Calculated properties

| crystal | case | method | remark | (+2/+1) charge transition level above the VBM of amorphous In2O3 [eV] | (+2/0) charge transition level above the VBM of amorphous In2O3 [eV] |
|---|---|---|---|---|---|
| an O vacancy with added 2 H near the interface of amorphous HfO2 on amorphous In2O3 | 5.4 Å into the amorphous HfO2 from interface 1 | TASK | one site in one model; one charge is only metastable; the same calculation in HSE06 missed its lab check | 4.01 | 2.43 |